Within DFT-LDA, a (110) film of IrW (~8 Å slab cut parallel to the {100} planes of the cubic parent structure) is found to have an electronic DOS in a window of about ±0.2 eV centered on the Fermi energy of 0.935 states/eV per atom. Within AM05, a (101) slab of Ti$_2$Sr$_3$O$_6$ (space group #139) (11.5-Å-thick slab) is found to have an electronic DOS in a window of about ±0.2 eV centered on the Fermi energy of 0.371 states/eV per atom. The (101) surface of TiBi2 (space group I4/mcm) (8.9 Å film) was studied in MVS, where its electronic DOS in a window of about ±0.2 eV centered on the Fermi energy equals 0.666 states/eV per atom. BiZr$_8$ (space group #139) was studied in r2SCAN+SOC, where its electronic DOS in a window of about ±0.2 eV centered on the Fermi energy equals 1.072 states/eV per atom. Within HSE06 hybrid DFT, the (10-10) surface of Mg3IrCu2 (space group P-3m1) (7.6 Å film) (remark: doubtful) is found to have an electronic DOS in a window of about ±0.2 eV centered on the Fermi energy of 0.260 states/eV per atom. A (100) slab of AlAuMgCa (space group #12) (10.3-Å-thick slab) was studied in HSE06 hybrid DFT (remark: doubtful), where its electronic DOS in a window of about ±0.2 eV centered on the Fermi energy equals 0.270 states/eV per atom. Within r2SCAN meta-GGA, the (010) surface of W4Mo2C3 (space group Cm) (13.5 Å film) is found to have an electronic DOS in a window of about ±0.2 eV centered on the Fermi energy of 0.631 states/eV per atom. Within r2SCAN meta-GGA, Sn$_2$Ni$_4$YLa (space group #187) is found to have an electronic DOS in a window of about ±0.2 eV centered on the Fermi energy of 0.675 states/eV per atom. A (0001) slab of RhIr$_2$ (space group #164) (6.6-Å-thick slab) was studied in vdW-DF, where its electronic DOS in a window of about ±0.2 eV centered on the Fermi energy equals 1.601 states/eV per atom. Within DFT-LDA, a (311) slab of elemental tantalum (space group #229) (6.4-Å-thick slab) is found to have an electronic DOS in a window of about ±0.2 eV centered on the Fermi energy of 1.303 states/eV per atom. A (110) film of VIr8 (about 11 Å thick ({100} on the underlying cubic axes)) was studied in DFT-LDA, where its electronic DOS in a window of about ±0.2 eV centered on the Fermi energy equals 1.109 states/eV per atom. A (001) slab of Rh$_4$Ir$_5$ (space group #139) (3.8-Å-thick slab) was studied in vdW-DF, where its electronic DOS in a window of about ±0.2 eV centered on the Fermi energy equals 1.847 states/eV per atom. Within r2SCAN meta-GGA, a (100) slab of iron platinum (space group #12) (13.0-Å-thick slab) is found to have an electronic DOS in a window of about ±0.2 eV centered on the Fermi energy of 0.675 states/eV per atom, a spin polarisation near the Fermi level of -57.51 % and a maximum spin magnetic moment on a single atom of 3.341 Bohr magnetons. Within DFT (PBEsol), the (110) surface of Ca2La3Ir2 (space group C2/m) (7.5 Å film) is found to have an electronic DOS in a window of about ±0.2 eV centered on the Fermi energy of 0.999 states/eV per atom. Within DFT (PBEsol), a (101) slab of Bi$_2$MnTi$_4$ (space group #140) (8.9-Å-thick slab) is found to have an electronic DOS in a window of about ±0.2 eV centered on the Fermi energy of 1.071 states/eV per atom and a maximum spin magnetic moment on a single atom of 0.000 Bohr magnetons. Within r2SCAN+rVV10, the (11-20) surface of Zr2Ni3CuGa2 (space group P3m1) (4.1 Å film) is found to have an electronic DOS in a window of about ±0.2 eV centered on the Fermi energy of 0.780 states/eV per atom.